DFT results

We ran DD-PBE0 on HSE06 geometries on Fᵢ in c-In₂O₃ (charge 0, spin 1/2, about C1 symmetry, nucleus: In with 5 O at 2.11 to 2.21 Å and 1 F at 2.12 Å, 3.16 Å from the atom with the most spin) and found that its NQCC of ¹¹⁵In is 227 MHz and its spin-up minus spin-down electron count in the atom's Voronoi cell is -0.002 electrons.
We ran PBEsol on HSE06 geometries on Oᵢ in ZnGaInO₄ (P2/m, no. 10) (Ga and Zn ordered in rows, charge +1, spin 1/2, about Cs symmetry, nucleus: In with 6 O at 2.12 to 2.31 Å, 2.31 Å from the atom with the most spin) (remark: the state is in doubt) and found that its NQCC of ¹¹⁵In is 180 MHz and its spin-up minus spin-down electron count in the atom's Voronoi cell is -0.001 electrons.